At the HSE06 hybrid DFT level, Ag5BrI4 (I4/mmm) shows a calculated minimum direct band gap of 3.212 eV. According to SG4, HgZn4S2Se3 (R3m) has a calculated minimum direct band gap of 0.794 eV. According to DFT (PBEsol), rhombohedral Cs1 H2 Pt1 Rb1 (R3m) has a calculated minimum direct band gap of 2.486 eV. At the r²SCAN+rVV10 level, Sn2Ge3S2Se3 (R3m) (-0.75% uniaxial strain along [0001]) shows a calculated minimum direct band gap of 0.353 eV.